Simulation summary

delta′-NbN by LDA → DOS near EF (about ±0.4 eV) 0.323 states/eV per atom
Ir3PtCu4 in No. 12, Au incorporated on the Cu sublattice (next to 6 Cu and 6 Ir), 1/16 substitution by PBEsol → DOS near EF (about ±0.4 eV) 1.103 states/eV per atom
InBi4Se7 in P-3m1, neutral Bi vacancy (site 2 of 2), 36-atom cell by vdW-DF (remark: doubtful: the average over energy may be far from the value at the Fermi level itself, and can even change the other way) → DOS near EF (about ±0.4 eV) 0.430 states/eV per atom
Ta4NbMoC3 in P3m1, neutral Ta vacancy (site 1 of 4), 36-atom cell by r²SCAN+rVV10 → DOS near EF (about ±0.4 eV) 0.359 states/eV per atom
Ca2Pt3CuAl4 in No. 115 by MS-PBEl → DOS near EF (about ±0.4 eV) 0.479 states/eV per atom
Hf3BSe3 in No. 11 by TM → DOS near EF (about ±0.4 eV) 0.243 states/eV per atom
Al4Ti3C6 in No. 166, neutral C vacancy (next to 3 Al and 3 Ti), 52 atoms per supercell by HSE06 → DOS near EF (about ±0.4 eV) 0.134 states/eV per atom
Ta2V2Cr7WMo4 in No. 121 by optPBE-vdW → DOS near EF (about ±0.4 eV) 0.650 states/eV per atom